First-principles data

| compound | case | theory | WBI of the Ni–O bond to the ligand's carboxyl group | Ni–O$_{w}$ Wiberg bond index (min) | max. WBI(Ni–OH2) |
|---|---|---|---|---|---|
| [Ni(C$_{2}$F$_{3}$O$_{2}$)(H$_{2}$O)$_{5}$]⁺ cation in water | octahedral, triplet, ligand bound by 1 carboxyl O; ligand, in any protonation state: trifluoroacetate | ωB97M-V/SMD//B3LYP-D4 with no outer waters | 0.18 | 0.16 | 0.18 |